La2Si (C2/m) / r²SCAN / electronic density of states at the Fermi level N(E_F): 0.33 per eV per atom
Ir3NiTi4 (I4/mmm) / r²SCAN / electronic density of states at the Fermi level N(E_F): 1.05 per eV per atom
AlAuCu2Zn (P21/m) / r²SCAN / electronic density of states at the Fermi level N(E_F): 0.30 per eV per atom
AlPd2Sr2 (C2/c) / r²SCAN / electronic density of states at the Fermi level N(E_F): 0.24 per eV per atom